formula & case & method & remark & result \\
\hline
Si(NHSiH3)2(NH2)-NH2 + 2 HF reaction in water (Si–N cleavage, silicon nitride cluster model) & reactants plus 3 explicit H2O, preformed etchant complex conc. 1 M, associative mechanism & ωB97M-V/SMD//B3LYP-D4 & this method missed its lab check; the change with temperature is unreliable; ωB97M-V's Si-N barriers are far below those from measured etch rates & activation free energy at 80 °C (largest rise from the reactants or any earlier minimum) 32.5 kJ/mol; log10 k (Eyring, per bond, k in s⁻¹, 80 °C, 1 M preassociated etchant) 8.1 \\
C on N's site with added H near the interface of pseudomorphic Al0.25Ga0.75N on GaN(0001) & 3.6 Å into the Al0.25Ga0.75N from interface 1, the Ga face, (0001), of GaN against Al0.25Ga0.75N & DFT (r2SCAN) & one site in one model; not checked against measurements & detachment energy of hydrogen as a free atom, with the charge state staying at 0 3.33 eV; E_b vs. free H atom (E_F = E_V of GaN, positive when bound) 3.33 eV; H binding energy E_b (free-atom reference, positive if bound, E_F at GaN midgap) 2.61 eV; energy cost of removing the bound H as a free atom with E_F at the conduction band edge of GaN 1.43 eV \\
Mn monomer on Nb(110) & - & transition-state theory on r2SCAN+rVV10 & this method missed its lab check on barriers & Γ_hop per path in the easiest direction at 25 °C 4.7e+08 s⁻¹; Γ_hop per path in the easiest direction at 100 °C 2.6e+09 s⁻¹; Γ_hop per path in the easiest direction at 250 °C 1.8e+10 s⁻¹; Γ_hop per path in the easiest direction at 400 °C 5.2e+10 s⁻¹ \\
isolated slab of 6 cation layers cut parallel to the (100) plane of β-Ga2O3 (space group C2/m) & indexed on a 12.2 × 3.0 × 5.8 Å cell, 2×1 cell, bare, doped with 1 Sn for Ga and 1 N for O per 35 Å² cell, dopants in the second cation layer & r2SCAN+rVV10 & not checked against measurements & average bond-vector change from doping in cation layer 1, counting from the doped side 0.02 angstrom; average bond-vector change from doping in cation layer 2, counting from the doped side 0.10 angstrom; average bond-vector change from doping in cation layer 3, counting from the doped side 0.07 angstrom; average bond-vector change from doping in cation layer 4, counting from the doped side 0.02 angstrom; average bond-vector change from doping in cation layer 5, counting from the doped side 0.01 angstrom; average bond-vector change from doping in cation layer 6, counting from the doped side 0.00 angstrom \\